Formula & Space group & Case & Method & M_tot per cell [μ_B] & Largest atomic spin magnetic moment [μ_B] \\
\hline
SnGe3Si2N8 & Pm & substitutional vanadium on the Ge site (site 1 of 3), 1/6 substitution & DFT (PBE) & 1 & 0.889 \\